Computed values

ordered PtS0.5Se0.75Te0.75 (Pm, #6), neutral Pt vacancy defect (VPt) (site 2 of 4), 24-atom supercell / rev-vdW-DF2 / DOS within ~0.4 eV of EF: 0.348 states/eV per atom